First-principles data

Task: estimate the transition-state theory on optB88-vdW//r2SCAN+rVV10 (no better than guessing on published processes) result for the initial uptake of bis(ethylcyclopentadienyl)ruthenium after the inhibitor 3-hexyne (100 Pa; a layer with a one-molecule gap in each cell wherever it stays) on bare Ru(0001) versus methylated amorphous SiO2 (a model of SiOCH), with 2.8 Si-CH3 and 1.4 OH per nm² (precursor at 10 Pa) (remark: r2SCAN+rVV10 missed its lab check on sticking probabilities; first steps on ideal surfaces, not a film's selectivity; one patch of a glass that a learned potential made; the limits are for a further step that takes 1 s or no time; the slab may have a lower form; this approach missed its lab check on selectivity; uptake on Ru(0001) is rough; uptake on SiOCH may be too high).
Answer: lower bound on log10(r_uptake on Ru(0001) / r_uptake on SiOCH) at 150 °C 8.9 and maximum log10 ratio of uptake rates, Ru(0001) over SiOCH, at 150 °C (upper bound) 12.6